Calculated properties

Within PET-OMat-S (machine-learned potential), orthorhombic SrCo2O3 (Cmmm, no. 65) is found to have a volume of 13.7 Å³ per atom.